compound; symmetry; case; method; result; lab value
Gd₈C₈Br₃; C2/m; -; the learned potential PET-OMATPES, at its own relaxed structure and not DFT's; "volume in a learned potential, at its own relaxed structure 20.42 Å³ per atom; formation energy in a learned potential, at its own relaxed structures -0.775 eV per atom; energy above rivals in a learned potential, at its own relaxed structures 57 meV per atom"; -
SmAg3In2; R3m; -; r²SCAN; energy of formation -0.20 eV/atom; -
α-titanium monoxide; -; -; r2SCAN+U; computed least direct gap 0.45 eV; -
ScTaRe₂; Fm-3m; -; r²SCAN; "shear modulus 92 GPa; Young's modulus 244 GPa"; -
Na₂Mo₃O₉; P4/mmm; -; r²SCAN; energy of formation -2.17 eV/atom; -
Pb₃BeO₄; P2₁; -; HSE; computed band gap 2.80 eV; -
barium tungstate; Cmcm; -; r²SCAN; "density 5.54 g/cm³; energy above competing phases 57 meV/atom; cohesive energy 6.38 eV/atom"; BaWO4 (tetragonal, I41/a): density = 6.4 g/cm³
Ca₂YMoO₆; P2₁/c; -; r2SCAN+U; volume 12.9 Å³/atom; -
K₂Ca₈Pb₃Bi₂; I4/mmm; -; GGA-PBE; net moment 0.00 μB/atom; -
scandium niobate; I4₁md; -; r²SCAN; bulk modulus 203 GPa; -
Na₂AgFeF₆; P2₁/c; -; r²SCAN; "density 4.07 g/cm³; energy above competing phases 19 meV/atom; cohesive energy 3.99 eV/atom"; -
chromium trichloride; P6₃/mcm; -; r2SCAN+rVV10; energy of formation -1.55 eV/atom; CrCl3 (D0_4, trigonal): formation enthalpy = -554.8 kJ/mol, or -1.438 eV/atom (298 K)
Tl₄SnSe₃S; P-1; -; r²SCAN; "density 6.93 g/cm³; energy above competing phases 6 meV/atom; cohesive energy 2.96 eV/atom"; -
Os₂SiO₄(PO₄)₂; C2/c; -; r²SCAN; computed band gap 1.14 eV; -
TlCu2O2; Imma; -; r²SCAN; "largest atomic moment 0.58 μB; magnetisation 0.00 T; lead of parallel spins over the best other order -6 meV per magnetic atom"; -
Pd₂PbSn₃; P-4m2; -; r²SCAN; "shear modulus 20 GPa; Young's modulus 56 GPa"; -
SnReCl6; R3; -; r²SCAN; volume 28.8 Å³/atom; -
CaAgN; Fddd; -; r2SCAN+rVV10; energy of formation -0.42 eV/atom; -
Co₉Ni; R-3m; -; r²SCAN; energy of formation 0.01 eV/atom; -
Ca₆WMoO₁₂; R-3; -; r²SCAN; energy of formation -3.00 eV/atom; -
NeTl₂Ca₃O₄; R-3m; -; r2SCAN+rVV10; net moment 0.00 μB/atom; -
Ca2RuOs2B5; C2; -; r²SCAN; energy of formation -0.46 eV/atom; -
SbAsTe2I2; Cm; -; r2SCAN+rVV10; "density 5.78 g/cm³; energy above competing phases 7 meV/atom; cohesive energy 2.48 eV/atom"; -
Na4CdP2; R-3m; -; HSE; computed band gap 1.43 eV; -
Ni₂Fe₃F₁₀; C2/m; -; r2SCAN+U; "largest atomic moment 3.47 μB; magnetisation 0.51 T; lead of parallel spins over the best other order -14 meV per magnetic atom"; -
Na₂NiGaO₄; P-1; -; r2SCAN+U; "largest atomic moment 1.01 μB; magnetisation 0.00 T; lead of parallel spins over the best other order -3 meV per magnetic atom"; -
Cs₂FeCl₅; P4/mmm; -; r2SCAN+rVV10; "largest atomic moment 3.94 μB; magnetisation 0.00 T; lead of parallel spins over the best other order -117 meV per magnetic atom"; -
CsK₂Cu₂Cl₇; Ccce; double counting: following, kelvin: 600; PBEsol+DMFT at 600 K; magnetic ions' share of the states at the poorer edge of the gap by DMFT, taken as 0 if there is no gap or a wide band sets it 0.0 %; -
MnTc2N3; P4/mmm; -; r²SCAN; "density 7.68 g/cm³; energy above competing phases 182 meV/atom; cohesive energy 5.14 eV/atom; states at Fermi level 0.46 per eV per atom"; -
CsMoTc2As3; P21/m; -; HSE; computed least direct gap 0.50 eV; -
Ti₄SiSb₂; I4/mcm; -; GGA-PBE; "density 5.89 g/cm³; cohesive energy 5.07 eV/atom; states at Fermi level 1.02 per eV per atom"; -
K₂Mg₃SiP₄; C222; -; HSE; computed band gap 1.96 eV; -